Crystal, Symmetry, System, Theory, Remark, Result
D03 Fe3Ga, -, "Ni substituting for Ga, 12.5% Ni", optB88-vdW, -, electronic density of states near the Fermi level (within about 0.4 eV) 1.084 states/eV per atom; spin polarization around the Fermi energy -27.30 %; total magnetization of the cell 48.82 μ_B; highest spin magnetic moment among all atomic sites 2.318 μ_B
Ti5Ru4Ga, P4/mmm, "neutral Ru vacancy (site 2 of 2), 40-atom cell, from the pure elements", r2SCAN, -, ΔEf 2.43 eV
Ag3PSe4, Pmn21, "Au substituting for P, 1 in 4", MACE-MPA-0 (machine-learned potential), -, substitutional energy 1.55 eV
PdAl2, Fm-3m, -, LDA, -, electronic density of states near the Fermi level (within about 0.4 eV) 0.380 states/eV per atom
LaPd2Ga, R-3m, -, r2SCAN+SOC, -, electronic density of states near the Fermi level (within about 0.2 eV) 0.518 states/eV per atom; average vF 5.397 10⁵ m/s
lead dioxide, Pnma, -, HSE06, "doubtful: the average over energy may be far from the value at the Fermi level itself, and can even change the other way", electronic density of states near the Fermi level (within about 0.4 eV) 0.164 states/eV per atom
Nb5Se4, I4/m, -, HISS, -, electronic density of states near the Fermi level (within about 0.4 eV) 0.370 states/eV per atom
La2Pd3TiGe4, P-4m2, "neutral antisite Pd on the Ge sublattice (site 1 of 3), 30-atom cell, from the pure elements", MS1, doubtful: it includes the strain energy of another functional's geometry, ΔEf 0.72 eV